Simulation summary

Compound, Symmetry, Case, Functional, Result
FeCoPt, Pnma, on the lattice of FeCoNi, PET-OMat-S (machine-learned potential), shear modulus (Hill average) 165.3 GPa; Young's modulus (Hill average) 442.5 GPa; Poisson's ratio (Hill average) 0.339; longitudinal speed of sound in a polycrystal 6.491 km/s; transverse speed of sound in a polycrystal 3.206 km/s; elastic Debye temperature 486.8 K
Pd7Ta, #139, -, SevenNet-0 (machine-learned potential), shear modulus (Hill average) 45.14 GPa; Young's modulus (Hill average) 124.3 GPa; elastic constant C11 206.7 GPa; elastic constant C12 149.4 GPa; elastic constant C13 148.5 GPa; elastic constant C33 202.7 GPa
AgCuNi12Zn2, #65, -, SevenNet-0 (machine-learned potential), shear modulus (Hill average) 56.38 GPa; Young's modulus (Hill average) 153.1 GPa; Poisson's ratio (Hill average) 0.358; longitudinal speed of sound in a polycrystal 5.303 km/s; transverse speed of sound in a polycrystal 2.497 km/s; elastic Debye temperature 370.1 K
Hf3Ba4O10, #139, -, MACE-MPA-0 (machine-learned potential), shear modulus (Hill average) 74.95 GPa; Young's modulus (Hill average) 189.7 GPa; elastic constant C11 257.2 GPa; elastic constant C12 73.01 GPa; elastic constant C13 78.62 GPa; elastic constant C33 239.5 GPa